DFT results

Calculations on MgSnO3 (magnesium metastannate) [#11] (-2.4% uniaxial strain along [010]) with HSE06 yield a theoretical band gap of 4.29 eV. Experiment gives MgSnO3 (phase not stated) an optical gap of 3.38 eV (film, direct allowed, spray-deposited from 1:1 Mg:Sn solution, annealed at 500 C, Tauc plot).